Computed values

Q: What does r²SCAN give for N8 Sc6 W1 in R3m?
A: The magnetization M is 0.0 μB/atom.

Task: estimate the r²SCAN result for Li2 Mo2 O8 Zn1(112̄0) in R3 (on: cation).
Answer: H₂O adsorption energy at a metal or metalloid cation site -1.55 eV, NH₃ adsorption energy at a metal or metalloid cation site -1.94 eV and H₂O adsorption energy minus NH₃ adsorption energy on a metal/metalloid cation 0.39 eV

Q: What does r²SCAN give for Mg1 N2 Ta1 in P6₃/mmc?
A: The E_f is -1.3 eV/atom.

Q: What does r²SCAN give for Ge2SiN4 in Fd-3m?
A: The magnetization M is 0.0 μB/atom.

Q: What does r²SCAN give for Ni4Zn2AlGe in Pmmm?
A: The shear modulus μ is 52 GPa and the modulus of elasticity in tension is 142 GPa.

Task: estimate the r²SCAN+rVV10 result for La1 Ru1 Si1 in P4/nmm.
Answer: E_f -0.8 eV/atom

Task: estimate the r²SCAN result for As1 Hf1 Rb1 Se1 in R3m (remark: with spin-orbit coupling).
Answer: E_hull (compound itself excluded from the hull) 51 meV per atom

Q: What does r²SCAN give for C3 S6 Zr7 in P3̄1m?
A: The theoretical density is 5.14 g/cc, the E_hull (compound itself excluded from the hull) is -1 meV per atom, the cohesive energy E_c is 6.63 eV/atom and the DOS at E_F is 0.22 per eV per atom.

Q: What does r²SCAN give for Zr6In3C4 in P63/mmc (no spin)?
A: The calculated E_g is 0.0 eV.

Task: estimate the r²SCAN result for Co1 La4 Ni16 Ru3 in P6̄.
Answer: bulk modulus K 128 GPa

Q: What does r²SCAN+rVV10 give for Cd3 I4 Te1(118) in I4̄m2?
A: The surface energy γ is 0.3 J/m².

Task: estimate the r²SCAN result for Ga1 Li1 O4 Zn2 in Pmn2₁.
Answer: energy gain upon hole self-trapping 0.03 eV and self-trapped hole (STH) level above E_v 0.82 eV